Calculated properties

formula, space group, case, method, remark, result
ZrNbCN (11-20), "R3m, rhombohedral", 4.8 Å thin film, rev-vdW-DF2, doubtful, electronic density of states near the Fermi level (within about 0.2 eV) 0.451 states/eV per atom
HgGeSb2 (11-20), "R3m, rhombohedral", 9.0 Å thin film, LDA, doubtful, electronic density of states near the Fermi level (within about 0.2 eV) 0.206 states/eV per atom
IrNiGe2, Pmn21, "(100) surface, 5.4 Å film", PBE, -, electronic density of states near the Fermi level (within about 0.2 eV) 0.501 states/eV per atom
CoCuAl (100), "I4mm, tetragonal", 7.2 Å thin film, PBEsol, -, electronic density of states near the Fermi level (within about 0.2 eV) 0.997 states/eV per atom
TiPdSi2, Pmn21, "(100) surface, 5.9 Å film", PBE, -, electronic density of states near the Fermi level (within about 0.2 eV) 0.692 states/eV per atom
D022 titanium trialuminide (100), -, 5.7 Å thin film, r2SCAN, -, electronic density of states near the Fermi level (within about 0.2 eV) 0.757 states/eV per atom
Pt2GeSi (010), "P2_1/m, monoclinic", 3.6 Å thin film, PBEsol, -, electronic density of states near the Fermi level (within about 0.2 eV) 0.632 states/eV per atom
In3Sn2, C2/m, -, PBE, -, electronic density of states near the Fermi level (within about 0.2 eV) 0.488 states/eV per atom
hexagonal close-packed aluminum, -, -, r2SCAN, -, electronic density of states near the Fermi level (within about 0.2 eV) 0.381 states/eV per atom; average Fermi velocity 15.34 10⁵ m/s
CoNiSi2 (100), "Pmn2_1, orthorhombic", 7.8 Å thin film, PBEsol, -, electronic density of states near the Fermi level (within about 0.2 eV) 0.486 states/eV per atom
TiMoN2, P-6m2, "(11-20) surface, 7.2 Å film", PBEsol, -, electronic density of states near the Fermi level (within about 0.2 eV) 0.768 states/eV per atom
D019 NbCo3 (0001), -, 4.1 Å thin film, PBE, -, electronic density of states near the Fermi level (within about 0.2 eV) 2.005 states/eV per atom
monoclinic CoGe, C2/m, "(100) surface, 11.4 Å film", MS2, -, electronic density of states near the Fermi level (within about 0.2 eV) 0.578 states/eV per atom
tantalum monocarbide, -, "film, in (11-20) orientation,, ~8 Å thick", PW91, doubtful, electronic density of states near the Fermi level (within about 0.2 eV) 0.367 states/eV per atom
BaNa9 (11-20), "P-6m2, hexagonal", 3.9 Å thin film, WC, -, electronic density of states near the Fermi level (within about 0.2 eV) 0.532 states/eV per atom
CoTe, P63/mmc, -, PBEsol, -, electronic density of states near the Fermi level (within about 0.2 eV) 0.798 states/eV per atom; average Fermi velocity 3.902 10⁵ m/s